Computed values

Formula; Case; Functional; Remark; Intrinsic coercive field from the path's steepest slope (forward) [MV/cm]; Intrinsic coercive field from the path's steepest slope (backward) [MV/cm]
Y-doped wurtzite AlN with Y on 8.33% of cation sites; uniform switching path through layered-hexagonal, (0001) film, ε_biax = +1%, one quasirandom Al44Y4N48 cell; r2SCAN; "the same calculation in r2SCAN+rVV10 missed its lab check; real films switch at far lower fields"; 31.4; 31.3
polar orthorhombic (Pca21) ZrO2 with La on 6.25% of the cation sites and Nb on 6.25% of the cation sites; ε = 0% (biaxial), (001) film, Zr28La2Nb2O64 SQS supercell, uniform P reversal, oxygen moving across the cation planes via a Pbcm structure; r2SCAN; "the same calculation in r2SCAN+rVV10 missed its lab check; real films switch at far lower fields"; 14.2; 13.7
polar orthorhombic (Pca21) HfO2 with Mg on 3.12% of the cation sites and Mo on 3.12% of the cation sites; 0 GPa, one Hf30MgMoO64 quasirandom supercell, spatially uniform +P to −P switching, tetragonal pathway; LDA; "the same calculation in r2SCAN+rVV10 missed its lab check; real films switch at far lower fields"; 15.4; 15.7
polar orthorhombic (Pca21) ZrO2 with Zn on 3.12% of the cation sites and compensating vacancies on 1.56% of the O sites; (001) film at 0% biaxial strain, one quasi-random Zr31ZnO63 cell, uniform polarization reversal with the polar and spacer layers swapping roles; r2SCAN; "the same calculation in r2SCAN+rVV10 missed its lab check; real films switch at far lower fields"; 8.2; 5.7
polar orthorhombic (Pca2_1) Hf0.5Zr0.5O2, Al on 6.25% of cation sites, Ti on 3.12% of cation sites, compensating O vacancies on 1.56% of O sites; 0 GPa, one Zr15Hf14Al2TiO63 quasirandom supercell, spatially uniform +P to −P switching, tetragonal pathway; r2SCAN; "the same calculation in r2SCAN+rVV10 missed its lab check; the tetragonal structure is distorted; real films switch at far lower fields"; 13.5; 5.6
Pca2₁ Hf0.5Zr0.5O2 with 12.5% Y on cation sites, compensated by vacancies on 3.12% of O sites; ε = +2% (biaxial), (001) film, Hf14Zr14Y4O62 SQS supercell, uniform P reversal, oxygen moving across the cation planes via a Pbcm structure; r2SCAN+rVV10; "this method missed its lab check; real films switch at far lower fields"; 18.0; 26.7
polar Pca2₁ phase of HfO2 with 6.25 cat.% Sn; ε = +2% (biaxial), (001) film, Hf30Sn2O64 SQS supercell, uniform P reversal, oxygen moving across the cation planes via a Pbcm structure; r2SCAN+rVV10; "this method missed its lab check; real films switch at far lower fields"; 16.5; 16.6
polar orthorhombic (Pca21) ZrO2 with Mg on 3.12% of the cation sites and Mo on 3.12% of the cation sites; stress-free, one Zr30MgMoO64 SQS, homogeneous ferroelectric reversal, oxygen shifting across the cation planes via the Pbcm phase; r2SCAN; "the same calculation in r2SCAN+rVV10 missed its lab check; real films switch at far lower fields"; 14.4; 14.4